Simulation summary

Formula  Case  Functional  F Bader charge q (ground state) [e]
monoclinic hafnium(IV) oxide  Al–F defect pair (Al(Hf)–F(i)), charge -2, on the O site with 3 Hf at 2.04 to 2.14 Å, atom: F with 3 Hf at 2.14 to 2.49 Å, 7 O at 2.37 to 2.75 Å and 1 Al at 2.68 Å, part of the defect  r2SCAN meta-GGA  -0.79